{"compound": "(101)-oriented α-cristobalite SiO₂ with 4.9 single surface silanol groups per square nanometer", "system": "etch step (*O)3SiF + Cl2(g) → (*O)2SiClF + *OCl (Cl2 breaking the Si-O back bond), supercell cross-section 1.63 nm²", "method": "r2SCAN+rVV10", "remark": "charges from the smooth valence density", "AIM atomic charge of the reacting Si at the TS geometry [e]": 3.21, "AIM atomic charge of the reacting O at the TS geometry [e]": -1.24}